First-principles data

1. HoSeF (Pnma, orthorhombic), 600 K: r2SCAN frequency below which phonons contribute 50% of κL 45 cm-1, frequency below which phonons contribute 90% of κL 128 cm-1
2. double perovskite MnNiTb2O6, 600 K: r²SCAN+U frequency below which phonons contribute 50% of κL 59 cm-1, frequency below which phonons contribute 90% of κL 212 cm-1
3. BaY2F8 (BYF) (P4/mmm, tetragonal), 300 K: r2SCAN frequency below which phonons contribute 50% of κL 54 cm-1, frequency below which phonons contribute 90% of κL 217 cm-1
4. InAlAs2 (R3m), at 300 K: r²SCAN+rVV10 frequency below which phonons contribute 50% of κL 51 cm-1, frequency below which phonons contribute 90% of κL 115 cm-1
5. Ca3IrO6 (R-3), at 600 K: r2SCAN frequency below which phonons contribute 50% of κL 58 cm-1, frequency below which phonons contribute 90% of κL 148 cm-1
6. SrCaMgAs2 (Cmc21), at 600 K: r²SCAN+rVV10 frequency below which phonons contribute 50% of κL 49 cm-1, frequency below which phonons contribute 90% of κL 125 cm-1
7. Ag5MgSbO6 (P-31c), at 600 K: r2SCAN frequency below which phonons contribute 50% of κL 67 cm-1, frequency below which phonons contribute 90% of κL 381 cm-1
8. SnHfO4 (I-4m2, tetragonal), 300 K: r2SCAN frequency below which phonons contribute 50% of κL 78 cm-1, frequency below which phonons contribute 90% of κL 225 cm-1
9. Cs4BiSbCl12 (I41/amd), at 300 K: r²SCAN+rVV10 frequency below which phonons contribute 50% of κL 21 cm-1, frequency below which phonons contribute 90% of κL 45 cm-1
10. RhGaMgO4 (Imma, orthorhombic), 600 K: r2SCAN frequency below which phonons contribute 50% of κL 89 cm-1, frequency below which phonons contribute 90% of κL 215 cm-1
11. NiSr4O6 (R-3c, rhombohedral), 300 K: r²SCAN+U frequency below which phonons contribute 50% of κL 60 cm-1, frequency below which phonons contribute 90% of κL 191 cm-1
12. ZnInGaO4 (indium gallium zinc oxide) (Cmcm, orthorhombic), 600 K: r2SCAN frequency below which phonons contribute 50% of κL 74 cm-1, frequency below which phonons contribute 90% of κL 199 cm-1
13. HfSrGeO5 (C2/c, monoclinic), 300 K: r2SCAN frequency below which phonons contribute 50% of κL 75 cm-1, frequency below which phonons contribute 90% of κL 385 cm-1
14. MgB7 (magnesium heptaboride) (Imma, orthorhombic), 600 K: r2SCAN frequency below which phonons contribute 50% of κL 258 cm-1, frequency below which phonons contribute 90% of κL 604 cm-1
15. AgAlSnSe4 (I-4), at 600 K: r²SCAN+rVV10 frequency below which phonons contribute 50% of κL 23 cm-1, frequency below which phonons contribute 90% of κL 63 cm-1
16. Hf4Ca4O11 (Pm, monoclinic), 600 K: r2SCAN frequency below which phonons contribute 50% of κL 56 cm-1, frequency below which phonons contribute 90% of κL 295 cm-1